rhombohedral SnZn₆ (#166) by PBEsol => ΔEf 0.1 eV/atom
tetragonal CoPt₇ (#139) by LDA (remark: not the ground state) => ΔEf 0.0 eV/atom
tetragonal CuRhTi₆ (#139) by PET-MAD-S 1.6 (machine-learned potential) => ΔEf -0.3 eV/atom
tetragonal Cs₂F₅ORbV (#107) by r²SCAN => ΔEf -3.1 eV/atom
tetragonal Cl₇K₃Si (#127) by r²SCAN => ΔEf -1.8 eV/atom
Cr2C (Pnnm) by RPA@r2SCAN => ΔEf -0.1 eV/atom
ZnIn3AsSe4 (P1), P1 order with 39% unlike pairs by PBEsol => ΔEf -0.5 eV/atom
tetragonal Ni₂Si₂Zr (#139) by HSE06 (remark: doubtful: it includes the strain energy of another functional's geometry) => ΔEf -0.9 eV/atom